Computed values

VAgCd2 [P4/mmm] was studied in DFT (LDA), where its volume equals 17.0 Å³/atom.